When Al(CH3)Cl2 on Al-terminated θ-CuAl2(001) is calculated with detailed balance with unit sticking on r2SCAN+rVV10//rev-vdW-DF2 (remark: the same calculation in rev-vdW-DF2 missed its lab check on binding energies), the log10 of the desorption rate constant in s⁻¹ at 200 °C is 0.4, the log10 of the desorption rate constant in s⁻¹ at 300 °C is 3.2 and the log10 of the desorption rate constant in s⁻¹ at 400 °C is 5.2. When an H atom (neighbours Ga at 1.57 Å (which has 3 O); nearest O at 2.49 and 2.64 Å) at an O vacancy holding one H (charge 0; as H on metal; the missing O was bonded to 1 In and 2 Ga; nearest metals In at 2.0 Å, Zn at 2.2 Å, In at 3.1 Å, Ga at 3.2 Å and Ga at 3.2 Å) in amorphous In-Ga-Zn oxide (In:Ga:Zn = 2:3:1) is calculated with HSE06 on r2SCAN geometries (remark: not checked against measurements; a learned potential made the glass; this form is never the stable one in HSE06), the isotropic part of the ¹H hyperfine tensor is 3.9 MHz, the principal ¹H hyperfine coupling constant of least magnitude is 3.1 MHz, the ¹H hyperfine coupling tensor principal component (intermediate in magnitude) is 3.3 MHz and the ¹H A-tensor principal value (largest by absolute value) is 5.4 MHz. When a substitutional Sb impurity at the Hf site in HfZrO4 in P21 (ordered alloy, under the most favorable growth conditions for the defect, Δμ_Sb = -0.57 eV and Δμ_Hf = -7.48 eV relative to the elemental phases) is calculated with r2SCAN with HSE06 band edges (remark: not checked against measurements), the charge-state +1 formation energy (EF at the VB maximum) is -2.18 eV, the charge-state 0 formation energy (EF at the VB maximum) is 1.26 eV, the charge-state -1 formation energy (EF at the VB maximum) is 4.21 eV and the defect formation energy E^f for a mid-gap Fermi level is 0.68 eV. We ran r2SCAN-D4//ωB97X-D3(BJ) on gaseous TiEtCl (name: chloro(ethyl)titanium) (remark: the singlet is spin-contaminated, so the true gap is probably about twice this) and found that its ΔE_elec(singlet − triplet) is 0.39 eV. When the aqueous complexation reaction [Cr(H2O)6]³⁺ + C3H3N2⁻ = [Cr(C3H4N2)(OH)(H2O)4]²⁺ + H2O (ligand, in any protonation state: imidazole) is calculated with ωB97M-V/SMD//B3LYP-D4 with 12 explicit outer waters (remark: this method missed its lab check; the method's mean absolute error on like measurements is 1.8 log units), the log stability constant (log₁₀ K) at 25 °C is 17.0 and the standard reaction free energy ΔG° at 25 °C is -96.8 kJ/mol. We ran rev-vdW-DF2 on adsorbed CH3 on Si-terminated CoSi2(111) and found that its change in zero-point energy upon adsorption is 0.17 eV, its sum of net atomic Bader charges over the adsorbate is -0.59 e, its ΔWF on adsorption, 1.12 nm² per adsorbate is -0.21 eV and its highest unscaled harmonic adsorbate frequency ω_max is 3021 1/cm. We ran rev-vdW-DF2 on OSiO adsorbed on Si-terminated IrSi(011) (axes b < a < c) and found that its sum of net atomic Bader charges over the adsorbate is -1.08 e, its ΔWF on adsorption, 1.57 nm² per adsorbate is 0.27 eV and its highest unscaled harmonic adsorbate frequency ω_max is 740 1/cm. We ran one-shot HSE06 on r2SCAN+rVV10 orbitals and geometries on a slab model of the antipolar orthorhombic Pbca HfO2 (100) surface (free-standing, 2 cation layers) (indexed with a = 10.0 Å, b = 5.2 Å, c = 5.0 Å, no adsorbates) (remark: not checked against measurements) and found that its surface energy γ (mean of both faces) is 1.8 J m-2, its energy above the bulk monoclinic (P21/c) polymorph is 1521.6 meV per cation and its E(parent bulk) − E(monoclinic P21/c bulk) is 56.9 meV per cation. We ran transition-state theory on optB88-vdW//r2SCAN+rVV10 on the reaction BuSH → SBu* + H* (by S-H scission, opening one of the surface's Si-Si bonds; BuSH = butanethiol) on Si(100)-(2×1), with one NH2 and one H on each dimer, and every NH2 on the same side of the row (1.18 nm² cell, gas at 10 Pa) (remark: r2SCAN+rVV10 missed its lab check on sticking probabilities; with estimated vibrations) and found that its base-10 logarithm of the per-site net rate in s⁻¹ at 150 °C, assuming no competing reactions is -14.3, its base-10 logarithm of the per-site net rate in s⁻¹ at 250 °C, assuming no competing reactions is -12.0, its base-10 logarithm of the per-site net rate in s⁻¹ at 350 °C, assuming no competing reactions is -10.4 and its base-10 logarithm of the per-site net rate in s⁻¹ at 450 °C, assuming no competing reactions is -9.7. When a single Al atom inserted into an amorphous SiCN:H network with 39 at.% H (in charge state +3, EF = (E_VBM + E_CBM)/2, averaged over the most favourable site per cell) is calculated with r2SCAN+rVV10 on r2SCAN geometries (remark: not checked against measurements; the glass is a bond-switching model; the glass settled further in some cells), the formation energy with μ_Al = E(bulk Al) is 4.75 eV and the solution energy relative to a free Al atom is 1.01 eV. We ran LAK + defect scattering theory on an Al vacancy defect in ScAl in Pm-3m (remark: not checked against measurements) and found that its Δρ0/c in the dilute limit is 10.6 μΩ cm per at.%. When an O atom (bonded to 3 In; 3.18 Å from the defect) at an O vacancy (charge +2; the missing O was bonded to 3 In and 1 Zn; nearest metals Zn at 2.1 Å, In at 2.4 Å, In at 2.7 Å, In at 2.8 Å and Ga at 3.2 Å) in amorphous oxide with a metal composition of In:Ga:Zn = 4:1:1 is calculated with DFT (r2SCAN) (remark: not checked against measurements; a learned potential made the glass; includes a lasting rearrangement of the glass; without the cell's charged background, about 0.2 eV higher per unit of positive charge; with the core hole its sign may differ), the ΔEB(O 1s, initial state) with respect to the pristine-film O average is -0.26 eV and the initial-state contribution to the O 1s binding energy shift, referenced to the same atom with no defect present is -0.05 eV.